Computed values

1M-K3Co(CN)6 was studied in HSE06, where its electronic permittivity equals 2.35, its refractive index equals 1.53, its birefringence equals 0.013, its reflectance below the gap equals 0.044 and its electronic polarisability equals 21.3 Å³ per formula unit. NaInP2O7 [P21/c] was studied in r2SCAN, where its electronic permittivity equals 2.61, its ionic permittivity equals 4.67, its refractive index equals 1.62, its birefringence equals 0.025, its reflectance below the gap equals 0.055 and its electronic polarisability equals 11.7 Å³ per formula unit. Within HSE06, TiMnIrSi [F-43m, No. 216] is found to have an electronic permittivity of 17.6, a refractive index of 4.20, a birefringence of 0.000, a reflectance below the gap of 0.379 and an electronic polarisability of 10.3 Å³ per formula unit. Within HSE06, SrPdGeO5 [C2/c] is found to have an electronic permittivity of 5.60, a refractive index of 2.37, a birefringence of 0.256, a reflectance below the gap of 0.165 and an electronic polarisability of 14.8 Å³ per formula unit. MnC6O6N2H6S2F6 [P-1, No. 2] was studied in r2SCAN+U+rVV10 and HSE06, where its electronic permittivity equals 2.22, its ionic permittivity equals 1.41, its refractive index equals 1.49, its birefringence equals 0.106, its reflectance below the gap equals 0.039 and its electronic polarisability equals 23.3 Å³ per formula unit. Within r2SCAN and r2SCAN+rVV10, K2Sn2S5 [C2/c] is found to have an electronic permittivity of 5.12, an ionic permittivity of 5.16, a refractive index of 2.26, a birefringence of 0.240, a reflectance below the gap of 0.150 and an electronic polarisability of 32.4 Å³ per formula unit. Within HSE06, BiCrAsO6 [C2, No. 5] is found to have an electronic permittivity of 5.52, a refractive index of 2.35, a birefringence of 0.188, a reflectance below the gap of 0.162 and an electronic polarisability of 15.3 Å³ per formula unit. InI2 [Pnna] was studied in HSE06, where its electronic permittivity equals 4.79, its refractive index equals 2.19, its birefringence equals 0.091, its reflectance below the gap equals 0.139 and its electronic polarisability equals 16.9 Å³ per formula unit.